Calculated properties

compound, space group, case, theory, theoretical G0W0 band gap to which the spectrum is shifted [eV]
Li₄P₂O₇, P-1, "gap: G0W0, wavelength: 150, thickness: 500", G0W0 from r²SCAN, 9.61